DFT results

## [Au(NH$_{3}$)$_{2}$(H$_{2}$O)$_{2}$]³⁺ complex in water, square planar, singlet
B3LYP-D4/C-PCM with no outer waters results
Au–N(ammine) bond distance: 2.016 Å
Au–OH2 bond length: 2.052 Å